| Compound | System | Theory | Density of states within about 0.2 eV of the Fermi level [states/eV per atom] | Spin polarisation near the Fermi level [%] | Largest spin moment on one atom [μB] |
|---|---|---|---|---|---|
| IrRhAl<sub>4</sub> | (010) film, film thickness ~7 Å, plane indexed on the ordered lattice, Ni replacing the outermost Al atoms | HISS | 0.299 | -2.71 | 0.976 |